Computed values

r2SCAN meta-GGA predicts that the (11-20) surface of BaAgSi [P63/mmc] (6.6 Å film) has an average nearest-neighbour interatomic distance of 2.770 Å, a slab thickness between the outermost nuclei of 4.441 Å and a smallest interatomic separation of 2.416 Å.
r²SCAN+SOC gives a neutral Hf vacancy (site 1 of 3) in Hf3VC2As2 [P3m1] (32-atom cell) a near-Fermi-level density of states (DOS, window half-width ≈ 0.4 eV) of 0.461 states/eV per atom.
SevenNet-l3i5 (machine-learned potential) predicts that RbMn3Cr2S8 [C2/m] has a mean atomic volume of 18.6 Å3/atom.
GGA-PBEsol predicts that the Sc3Sb2Te (010) surface [C2/m] (12.3 Å thick film) has a work function of 4.08 eV.
r²SCAN0 predicts that ZnAlGaSe2S2 [P222] has a calculated band gap E_g of 3.75 eV.
r2SCAN meta-GGA gives a neutral Zr antisite on the La site (Zr_{La}) (14-fold site) in La2Zr2GeO9 [C2/m] (28-atom cell, chemical potentials of the pure elements) an energy of formation of 3.40 eV.
r²SCAN+SOC gives the LaScPd2Ga2 (10-10) surface [P-3m1] (7.7 Å thick film) a γ_surf of 1.37 J m-2.
SevenNet-l3i5 (machine-learned potential) predicts that a neutral vacant Li site (Va_{Li}) in LiSr2RuO6 [Fm-3m] (40-atom cell, chemical potentials of the pure elements) has an energy of formation of 4.54 eV.